Calculated properties

According to PBEsol ΔSCF on r²SCAN+rVV10 geometries, a surface Hf atom (bonded to 6 O, and to N of the adsorbate; 0.8 Å below the adsorbate-free surface's top heavy atom) beside the adsorbed product of the step SiH(NMe2)3 → SiH(NMe2)2* + NMe2* on bare monoclinic-phase HfO2 (-111) substrate (areal coverage of 0.76 per square nanometer) (remark: its lab check passed, but had no case like this; the product may have lower forms; less sure for a transition metal in a compound) has a binding energy offset of the hafnium 4f7/2 photoemission peak from the substrate's own peak of -0.23 eV.

According to PBEsol ΔSCF on r²SCAN+rVV10 geometries, a Hf atom (bonded to 11 C and O, and to F of the surface) of intact adsorbed Hf(MeCp)2Me(OMe) on amorphous SiO2 surface at a coverage of 4.1 F atoms per nm² (areal coverage of 0.69 per square nanometer) (remark: not checked against measurements; one small patch, and a learned potential made the glass; the surface is metastable, as it has a lower form; partly dissociated, with a bond stretched by over 18%; less sure for a transition metal in a compound) has a core-level Hf 4f7/2 binding-energy shift (relative to Hf bonded to O and 11 C in gaseous Hf(MeCp)2Me(OMe)) of 0.94 eV.

According to r²SCAN ΔSCF on r²SCAN+rVV10 geometries, a Hf atom (in C8H25HfN4; bonded to 4 N, and to 2 O of the surface) of reacted Hf(NMe2)4 (turned into C8H26HfN4O (with H2O from the slab, on Ge and O)) on (OH + H)/Ge(100)-(2×1) (one pair per dimer, all OH on one side of the row) (areal coverage of 0.78 per square nanometer) (remark: not checked against measurements; other products may be lower; less sure for a transition metal in a compound) has a ΔEb(Hf 4f7/2) with respect to Hf with 4 N nearest neighbors in gaseous Hf[N(CH3)2]4 of -0.22 eV, a ΔBE_initial(Hf 4f7/2) vs. Hf bonded to 4 N in gaseous Hf(NMe2)4 of 0.99 eV and a final-state (screening) contribution to the Hf 4f7/2 core-level shift relative to Hf bonded to 4 N in gaseous Hf(NMe2)4 of -1.21 eV.

At the HSE06 ΔSCF on r²SCAN+rVV10 geometries level, a Hf atom (in C6H16HfN2; bonded to 2 N, and to 3 O of the surface) of the adsorbed product of the step O-H* + O-Hf(NEtMe)3* → (O)2Hf(NEtMe)2* + HNEtMe (earlier: Hf(NEtMe)4 binds at O-H and loses NEtMe as HNEtMe) on amorphous InGaZnO4 with 6.9 OH per nm² (coverage 0.86 per nm²) (remark: not checked against measurements; one small patch, and a learned potential made the glass; the surface is metastable, as it has a lower form; the product may have lower forms; less sure for a transition metal in a compound) shows a Hf 4f7/2 XPS chemical shift vs. Hf bonded to 4 N in TEMAHf vapor of 0.58 eV.

According to r²SCAN ΔSCF on r²SCAN+rVV10 geometries, a Hf atom (bonded to 4 N, and to O of the surface) of intact adsorbed Hf(NEtMe)4 on clean (111) facet of bixbyite-structured In2O3 (areal coverage of 0.56 per square nanometer) (remark: not checked against measurements; less sure for a transition metal in a compound) has a Hf 4f7/2 XPS chemical shift vs. Hf bonded to 4 N in TEMAHf vapor of 0.76 eV, an initial-state contribution to the Hf 4f7/2 core-level shift relative to Hf bonded to 4 N in gaseous Hf(NEtMe)4 of 1.74 eV and a screening contribution to the Hf 4f7/2 binding-energy shift relative to gas-phase tetrakis(ethylmethylamido)hafnium (Hf bonded to 4 N) of -0.98 eV.

According to PBEsol ΔSCF on r²SCAN+rVV10 geometries, a Hf atom (bonded to 4 N, and to P of the surface) of intact adsorbed Hf(NMe2)4 on bare InP(110) surface (areal coverage of 0.68 per square nanometer) (remark: not checked against measurements; less sure for a transition metal in a compound) has a ΔEb(Hf 4f7/2) with respect to Hf with 4 N nearest neighbors in gaseous Hf[N(CH3)2]4 of 0.53 eV.

According to RPBE ΔSCF on r²SCAN+rVV10 geometries, a Hf atom (bonded to H and 8 C, and to 4 Ru of the surface) of intact adsorbed HfCp2Me2 on bare Ru(0001) slab (areal coverage of 0.99 per square nanometer) (remark: not checked against measurements; partly dissociated, with a bond stretched by over 18%; less sure for a transition metal in a compound) has a core-level Hf 4f7/2 binding-energy shift (relative to Hf bonded to 12 C in gaseous HfCp2Me2, after adding the adsorbate-free surface's work function) of -0.64 eV.

At the HSE06 ΔSCF on r²SCAN+rVV10 geometries level, a Hf atom (in C4H13HfN2O; bonded to 2 N and O, and to 2 O of the surface) of the adsorbed product of the step O-Hf(NMe2)3* + H2O → O-Hf(NMe2)2(OH)* + HNMe2 (earlier: Hf(NMe2)4 binds at O-H and loses NMe2 as HNMe2) on hydroxylated (-111) surface of monoclinic ZrO2 with 4.5 bridging OH groups per nm² (areal coverage of 0.75 per square nanometer) (remark: not checked against measurements; the product may have lower forms; less sure for a transition metal in a compound) shows a ΔEb(Hf 4f7/2) with respect to Hf with 4 N nearest neighbors in gaseous Hf[N(CH3)2]4 of 0.15 eV.